tetragonal Hf2MnAg (P4/mmm) | DFT (r2SCAN) | quadrupole coupling size (Mn) 12.6 MHz | highest NQR line (Mn) 3.77 MHz | field gradient Vzz (Ag) -4.95 ×10²¹ V/m² | field gradient's asymmetry (Ag) 0.00
monoclinic CuAl2Se3I (Cm) | r2SCAN+rVV10 | quadrupole coupling size (I) 698 MHz | highest NQR line (I) 188 MHz
monoclinic Ca2Ga3Al2 (C2/m) | DFT (r2SCAN) | quadrupole coupling size (Al) 7.55 MHz | highest NQR line (Al) 2.17 MHz
monoclinic Ca3Hf2NbN6 (C2/m) | DFT (r2SCAN) | quadrupole coupling size (Nb) 7.71 MHz | highest NQR line (Nb) 1.28 MHz
tetragonal SrCaZn2F8 (I-4) | DFT (r2SCAN) | quadrupole coupling size (Ca) 0.435 MHz | highest NQR line (Ca) 0.093 MHz
monoclinic CoNiSb4 (P2/m) | DFT (r2SCAN) | quadrupole coupling size (Ni) 7.62 MHz | highest NQR line (Ni) 3.81 MHz
monoclinic Sr2LaNpO6 (P21/c) | r2SCAN+U | quadrupole coupling size (La) 34.6 MHz | highest NQR line (La) 6.90 MHz
monoclinic KLiRu2O8 (C2/m) | DFT (r2SCAN) | quadrupole coupling size (Li) 0.047 MHz | highest NQR line (Li) 0.026 MHz | field gradient Vzz (Ru) -4.67 ×10²¹ V/m² | field gradient's asymmetry (Ru) 0.02 | quadrupole coupling size (Ru) 52.0 MHz | highest NQR line (Ru) 15.6 MHz
rhombohedral PbCd(BO3)2 (R-3) | DFT (r2SCAN) | quadrupole coupling size (B) 2.64 MHz | highest NQR line (B) 1.32 MHz | field gradient Vzz (O) -8.81 ×10²¹ V/m² | field gradient's asymmetry (O) 0.64 | quadrupole coupling size (O) 5.45 MHz | highest NQR line (O) 1.53 MHz
rhombohedral Li4CuAl3O8 (R-3m) | DFT (r2SCAN) | quadrupole coupling size (Al) 2.17 MHz | highest NQR line (Al) 0.637 MHz
triclinic C8H7CuIN3 (P-1) | r2SCAN+rVV10 | quadrupole coupling size (I) 199 MHz | highest NQR line (I) 58.9 MHz
monoclinic Ca8Pd2Bi (C2/m) | DFT (r2SCAN) | quadrupole coupling size (Bi) 322 MHz | highest NQR line (Bi) 52.5 MHz
Mo2IrB2 (Immm) | DFT (r2SCAN) | quadrupole coupling size (B) 0.426 MHz | highest NQR line (B) 0.225 MHz
monoclinic NbMoS3 (P21/m) | DFT (r2SCAN) | quadrupole coupling size (Mo) 5.02 MHz | highest NQR line (Mo) 1.50 MHz
tetragonal CrMn2ZnN (P4/mmm) | DFT (r2SCAN) | quadrupole coupling size (Mn) 49.6 MHz | highest NQR line (Mn) 14.6 MHz | field gradient Vzz (Zn) 2.34 ×10²¹ V/m² | field gradient's asymmetry (Zn) 0.00 | quadrupole coupling size (Zn) 6.91 MHz | highest NQR line (Zn) 2.07 MHz
orthorhombic Na2Mg2RuH8 (Pbam) | DFT (r2SCAN) | quadrupole coupling size (Mg) 4.09 MHz | highest NQR line (Mg) 1.22 MHz | field gradient Vzz (Ru) 4.67 ×10²¹ V/m² | field gradient's asymmetry (Ru) 0.41 | quadrupole coupling size (Ru) 51.9 MHz | highest NQR line (Ru) 15.1 MHz
hexagonal ZrPtGa (P-62c) | DFT (r2SCAN) | quadrupole coupling size (Ga) 13.1 MHz | highest NQR line (Ga) 7.38 MHz
rhombohedral Cs2Ni3PdF12 (R-3m) | r2SCAN+U | quadrupole coupling size (Ni) 30.3 MHz | highest NQR line (Ni) 15.2 MHz
Y3CoAl3Ge2 (P-62m) | DFT (r2SCAN) | quadrupole coupling size (Ge) 45.9 MHz | highest NQR line (Ge) 7.65 MHz
tetragonal TaV2Co5 (I4/mmm) | DFT (r2SCAN) | quadrupole coupling size (V) 1.36 MHz | highest NQR line (V) 0.291 MHz
monoclinic lanthanum orthoantimonate (LaSbO4) (P21/c) | DFT (r2SCAN) | quadrupole coupling size (Sb) 95.6 MHz | highest NQR line (Sb) 28.6 MHz
La2NiPdSi4 (Amm2) | DFT (r2SCAN) | quadrupole coupling size (Pd) 33.8 MHz | highest NQR line (Pd) 9.30 MHz
orthorhombic LaGaSnGe (Pmmm) | DFT (r2SCAN) | quadrupole coupling size (Ge) 59.3 MHz | highest NQR line (Ge) 9.70 MHz
tetragonal SrMgGaSn2 (I-4m2) | DFT (r2SCAN) | quadrupole coupling size (Mg) 2.57 MHz | highest NQR line (Mg) 0.772 MHz | field gradient Vzz (Ga) 1.89 ×10²¹ V/m² | field gradient's asymmetry (Ga) 0.00 | quadrupole coupling size (Ga) 7.80 MHz | highest NQR line (Ga) 3.90 MHz
LaZn2AlSi (Imm2) | DFT (r2SCAN) | quadrupole coupling size (Al) 6.79 MHz | highest NQR line (Al) 1.84 MHz | field gradient Vzz (Si) 0.75 ×10²¹ V/m² | field gradient's asymmetry (Si) 0.20
rhombohedral HfH2S (R3m) | DFT (r2SCAN) | quadrupole coupling size (S) 5.06 MHz | highest NQR line (S) 2.53 MHz
rhombohedral Ba2LaRuO6 (R-3) | DFT (r2SCAN) | quadrupole coupling size (La) 18.4 MHz | highest NQR line (La) 3.93 MHz | field gradient Vzz (Ru) 0.33 ×10²¹ V/m² | field gradient's asymmetry (Ru) 0.07 | quadrupole coupling size (Ru) 3.62 MHz | highest NQR line (Ru) 1.08 MHz
tetragonal Sc2Ti2O5S2 (I4/mmm) | DFT (r2SCAN) | quadrupole coupling size (Ti) 19.5 MHz | highest NQR line (Ti) 4.18 MHz | field gradient Vzz (S) -0.48 ×10²¹ V/m² | field gradient's asymmetry (S) 0.00 | quadrupole coupling size (S) 0.806 MHz | highest NQR line (S) 0.403 MHz
rhombohedral LiSrB9O15 (R3c) | DFT (r2SCAN) | quadrupole coupling size (Sr) 41.3 MHz | highest NQR line (Sr) 6.88 MHz
BaCd2AsP (P3m1) | r2SCAN+rVV10 | quadrupole coupling size (As) 7.34 MHz | highest NQR line (As) 3.67 MHz | field gradient Vzz (P) -1.46 ×10²¹ V/m² | field gradient's asymmetry (P) 0.00
orthorhombic Au3In2Bi (Cmcm) | DFT (r2SCAN) | quadrupole coupling size (Bi) 159 MHz | highest NQR line (Bi) 26.4 MHz
orthorhombic Ba2ScBi2 (Ibam) | r2SCAN+rVV10 | quadrupole coupling size (Sc) 14.5 MHz | highest NQR line (Sc) 3.08 MHz | field gradient Vzz (Bi) 18.9 ×10²¹ V/m² | field gradient's asymmetry (Bi) 0.18 | quadrupole coupling size (Bi) 192 MHz | highest NQR line (Bi) 32.0 MHz